{"compound": "KBiTi2O6", "space_group": "No. 123", "method": "mBJ", "remark": "doubtful", "hole mass (harmonic mean over directions) [m_e]": 1.721}
{"compound": "Cd2Bi2S4IBr", "space_group": "No. 8", "system": "+2.4% biaxial strain in the (001) plane", "method": "r2SCAN", "hole mass (harmonic mean over directions) [m_e]": 1.177, "energy relative to the unstrained cell [meV/atom]": 5.708, "mean in-plane stress, positive in tension [GPa]": 1.466}
{"compound": "InSbSe2Te", "space_group": "R3m", "method": "PBE+D3(BJ)", "remark": "doubtful: the gap is so narrow that the bands may be inverted", "hole mass (harmonic mean over directions) [m_e]": 0.455}
{"compound": "SnGe2N4", "space_group": "R3m", "method": "PBE", "remark": "doubtful", "hole mass (harmonic mean over directions) [m_e]": 0.884}